DFT results

[HSE06] Na2Hf(OH)6 (01-12) in R-3, terminated by H over O and Na, from the bulk band edges: VBM depth below vacuum = 6.45 eV
[r²SCAN] Ba4Zr3O10 in I4/mmm, excess electron self-trapped as a small polaron (remark: no self-trapped carrier was found): polaron stabilization energy = 0.00 eV
[r²SCAN+rVV10 with HSE06 band edges] Hf3ZrS8 in R-3m, fluorine substituting for sulfur, Wyck. 18h, x/a = 0.17, y/b = 0.83, z/c = 0.09: (+/0) charge transition level above the VBM = 1.68 eV, (+/0) charge transition level below the CBM = 0.02 eV
[r²SCAN] Sc5Se6 (1 3 1) in C2/m, terminated by Sc5Se6 over Sc5Se6: γ_surf = 0.50 J m⁻²
[r²SCAN with HSE06 band edges] HgGa4P4Se in R3m, Ga on Hg's site, in the growth that favours it most: E_f(q = +1, E_F = E_VBM) = -0.54 eV, E_f(q = 0, E_F = E_VBM) = 1.09 eV, E_f(q = -1, E_F = E_VBM) = 2.72 eV
[r²SCAN] Ca4Ti4O11 in P1: minimum Ti–O interatomic distance = 1.88 angstrom, minimum Ca–O interatomic distance = 2.32 angstrom
[HSE06] 4H-SiC in P63mc, S on C's site next to interstitial H (remark: S_C–H_i(+3) is lower with its parts further apart): pairing energy ((S_C-H_i)^3+ formed from S_C^2+ + H_i^+, isolated defects minus complex) = -0.78 eV
[r²SCAN+U] Mn3(PO4)2 (1 0 -2) in P2_1/c, terminated by O over MnO: O surface-atom displacement along the outward normal, referenced to the slab center = -0.28 angstrom
[r²SCAN+rVV10] BaSr3S4 (0 0 1) in P4/mmm, terminated by SrS over SrS and SrS and, on the other side, terminated by BaS over SrS: mean E_surf = 0.49 J m⁻², occupied surface-state energy relative to the VBM = 0.11 eV, directionally averaged mean tensile surface stress f = 0.8 N/m
[r²SCAN+U] monazite-type LaCrO4 (0 1 1), terminated by O over O and LaCr: local moment on the chromium atoms nearest the surface = 0.75 Bohr magnetons
[r²SCAN] Cu2ZnSnSe2S2 (0 1 0) in Fmm2, terminated by Se over 2 Cu: work function Φ = 5.58 eV
[r²SCAN] Nb1.5Ti1.5B4 in Immm, random alloy: cell volume per atom = 10.1 Å³/atom